Computed values

## intermetallic BaIr2Sn2 (P4/nmm), gap: HSE06
Meep, on r2SCAN results
best focus (BF) difference between two pitches on the photomask: 6.0 nm
photomask dense-line image contrast: 97.9 %

## sodium lithium titanium oxide (NaLi2Ti4O8) (P-4m2)
DFT-r2SCAN results
enthalpy of formation: -2.85 eV atom⁻¹

## intermetallic Na2Pt3Pb5 (Cmc2_1)
DFT-r2SCAN results
rigidity modulus: 15 GPa
modulus of elasticity: 41 GPa

## ZrCoGe (P-62m)
DFT-r2SCAN results
enthalpy of formation: -0.67 eV atom⁻¹